Computed values

Crystal & Space group & Method & Bulk modulus [GPa] \\
\hline
orthorhombic CoPt2Sn3Te3 & Pca21, orthorhombic & r2SCAN & 99 \\
Rb3NaRuBr6 & R-3c & r²SCAN+rVV10 & 20 \\